formula & case & method & remark & isotropic ⁷⁵As hyperfine coupling a [MHz] & axial ⁷⁵As hyperfine coupling b (A∥ = a + 2b) [MHz] \\
\hline
zinc-blende GaAs & platinum-for-gallium substitution (PtGa), charge -2, spin 1/2, about Cs symmetry, nucleus: As with 3 Ga at 2.40 to 2.43 Å and 1 Pt at 2.41 Å, 2.41 Å from the atom with the most spin, mean of 2 alike & r2SCAN on HSE06 geometries & the isotropic part lacks core polarization; in a test radical the isotropic part was over 25% off the all-electron value & 46.4 & 11.6 \\